Computed values

- TaNiCu2 [Pmmn]: r2SCAN avg. Bader vol. (Ta) 13.3 Å^3, avg. Bader vol. (Ni) 12.8 Å^3, avg. Bader vol. (Cu) 12.3 Å^3
- monoclinic Mg₂V₃O₈ [C2/m, #12]: r2SCAN+U avg. Bader vol. (Mg) 5.2 Å^3, avg. Bader vol. (V) 6.8 Å^3, avg. Bader vol. (O) 13.3 Å^3
- monoclinic BaSnO₃ [P2₁/c, #14]: r2SCAN avg. Bader vol. (Ba) 22.7 Å^3, avg. Bader vol. (Sn) 10.6 Å^3, avg. Bader vol. (O) 14.1 Å^3
- tetragonal Ba₈Zr₃Sb₄O₂₄ [I4/mmm, #139]: r2SCAN avg. Bader vol. (Ba) 22.1 Å^3, avg. Bader vol. (Zr) 10.0 Å^3, avg. Bader vol. (Sb) 8.9 Å^3, avg. Bader vol. (O) 13.7 Å^3